Simulation summary

With r2SCAN+rVV10, we obtain for Hg2PdF4 in Immm an E_form of -1.35 eV atom⁻¹.
Calculations on CaMgZn intermetallic in #57 with DFT (r2SCAN) yield an E_form of -0.20 eV atom⁻¹.
With r2SCAN+rVV10, we obtain for Ag₃SbF₈ in #21 an E_form of -1.76 eV atom⁻¹.
With DFT (r2SCAN), we obtain for Sc₅Ni₂Sn intermetallic in #140 an E_form of -0.47 eV atom⁻¹.
With r2SCAN+rVV10, we obtain for K3Y3HfSe8 in R-3m an E_form of -1.95 eV atom⁻¹.
With DFT (r2SCAN), we obtain for the silver scandium neptunium oxide Ag₂ScNpO₆ in #14 an E_form of -2.19 eV atom⁻¹.
With DFT (r2SCAN), we obtain for CuZn₂Ga intermetallic in #63 an E_form of -0.02 eV atom⁻¹.
Calculations on cesium hexafluorocobaltate(IV) in #225 with r2SCAN+U yield an E_form of -2.52 eV atom⁻¹.
Calculations on Y₂ScAl₂ intermetallic in #71 with DFT (r2SCAN) yield an E_form of -0.38 eV atom⁻¹.
Calculations on Sc₄Co₃Zn intermetallic in #123 with DFT (r2SCAN) yield an E_form of -0.32 eV atom⁻¹.
With DFT (r2SCAN), we obtain for CuGeTeO₆ in #15 an E_form of -1.18 eV atom⁻¹.
Calculations on Ta₃W₂Ir intermetallic in #123 with DFT (r2SCAN) yield an E_form of -0.28 eV atom⁻¹.
Calculations on Mg₂Ag₂Au₃ intermetallic in #12 with DFT (r2SCAN) yield an E_form of -0.33 eV atom⁻¹.
Calculations on the hafnium zirconium nitride Hf₁₂ZrN₇ in #148 with DFT (r2SCAN) yield an E_form of -1.33 eV atom⁻¹.
Calculations on the barium copper germanide BaCu₄Ge₂ in #65 with DFT (r2SCAN) yield an E_form of -0.20 eV atom⁻¹.
Calculations on Tl₂AgC₂O₆ in #12 with DFT (r2SCAN) yield an E_form of -1.09 eV atom⁻¹.